amorphous Si3N4 surface with F and NH densities of 4.3 and 4.3 nm⁻², respectively, C atom (bonded to 3 H and N; one of 8 alike) of intact adsorbed Hf(NMe2)4, areal coverage of 0.86 per square nanometer; HSE06 ΔSCF on r²SCAN+rVV10 geometries (remark: not checked against measurements; one small patch, and a learned potential made the glass; the surface is metastable, as it has a lower form); C 1s core-level shift (CLS) vs. C bonded to 3 H and N in gas-phase TDMAH, averaged over 8 such atoms: -0.12 eV
hydroxylated α-cristobalite SiO2(101) (single silanols, 4.9 OH/nm²), C atom (bonded to 3 H and C; one of 2 alike) of intact adsorbed Mg(EtCp)2, areal coverage of 0.61 per square nanometer; r²SCAN ΔSCF on r²SCAN+rVV10 geometries (remark: not checked against measurements); core-level C 1s binding-energy shift (relative to C bonded to 3 H and C in gaseous Mg(EtCp)2, a mean over 2 such atoms): -0.83 eV; initial-state part of the C 1s shift (relative to C bonded to 3 H and C in gaseous Mg(EtCp)2, a mean over 2 such atoms): -0.26 eV; final-state (screening) part of the C 1s shift (relative to C bonded to 3 H and C in gaseous Mg(EtCp)2, a mean over 2 such atoms): -0.57 eV
chlorinated α-Al2O3(0001), with 5.1 terminal Cl and 5.1 bridging OH per nm², C atom (in C2H5Zn; bonded to 3 H and C) of the adsorbed product of the step O-H* + ZnEt2 → O-ZnEt* + C2H6, coverage 0.73 per nm²; PBEsol ΔSCF on r²SCAN+rVV10 geometries (remark: not checked against measurements; the product may have lower forms); C 1s CLS referenced to C bonded to 3 H and C in the free ZnEt2 molecule: -0.49 eV